Simulation summary

With DFT (PBEsol), we obtain for CaZrMoO₆ (P312, #149) (remark: doubtful) a direction-averaged hole mass m_h (harmonic mean) of 3.605 m_0. Calculations on PtSSe (C2/m) with PBE+D3(BJ) yield a lattice parameter a of 11.39 Å, a lattice parameter b of 3.675 Å, a c lattice constant of 6.365 Å, a density of 9.158 g cm⁻³, an average nearest-neighbor distance of 2.438 Å and a β (conventional cell) of 123.6 deg. Calculations on InGa₂AlO₆ (R3, #146) with DFT (PBE) yield a volume of 10.4 Å^3/atom. Calculations on C (Fd3̄m, #227) with r2SCAN+D3(BJ) yield a theoretical energy band gap of 4.38 eV. In experiments on it, the band gap is 5.48 eV (diamond, CVD). Calculations on TaMoCo6 (P4/mmm) (+1.5% biaxial strain in the (001) plane) with MACE-MPA-0 (machine-learned potential) yield an elastic strain energy of 5.753 meV atom⁻¹ and an avg. in-plane stress (+ = tension) of 4.924 GPa. Calculations on SnCdSTe (R3m) (on the lattice of PbCdSTe) with DFT (PBE) (remark: doubtful) yield an electronic DOS in a window of about ±0.2 eV centered on the Fermi energy of 0.057 states/eV per atom. With DFT (PBE), we obtain for TiW₂NbS₈ (P3m1, #156) (+2% biaxial strain in the (0001) plane) an electronic DOS in a window of about ±0.4 eV centered on the Fermi energy of 0.307 states/eV per atom. Calculations on m-HfO₂ (at 6 GPa) with DFT (PBEsol) yield a theoretical energy band gap of 4.17 eV. When HfO2 (monoclinic, P21/c) at ambient pressure is measured, the band gap is 5.8 eV. With DFT (PBE), we obtain for monoclinic ZrO₂ (P2₁/c, #14) a closest interatomic contact involving zirconium of 2.058 Å. With SevenNet-0 (machine-learned potential), we obtain for Pb₂AlTaO₆ (P4/mmm, #123) (remark: doubtful: it includes the strain energy of another functional's geometry) a formation energy from the elements of -2.22 eV/atom. With PBE+D3(BJ), we obtain for α-LiH2N (I-4) an electron effective mass of 0.56 m_0. Calculations on LiCr₃O₈ (Pnnm, #58) (-1% uniaxial strain along [001]) with r2SCAN meta-GGA (remark: not the ground state) yield a net magnetization of 0.25 μB/atom. With DFT (PBE), we obtain for GeSb (Fm3̄m, #225) (+1% biaxial strain in the (001) plane) (remark: doubtful) a DOS at E_F of 0.552 states/eV per atom. Calculations on InAlO₃ (Imma, #74) (+1% biaxial strain in the (010) plane) with HSE06@PBE yield a theoretical direct gap E_g,dir of 3.169 eV. With r2SCAN meta-GGA, we obtain for W₃Sb₇ (Im3̄m, #229) a formation energy from the elements of 0.20 eV/atom. Calculations on NbMo₃N₄ (C2/m, #12) with PET-OMAD-S (machine-learned potential) (remark: without LO-TO splitting) yield a top zone-centre optical mode of 642 cm^-1.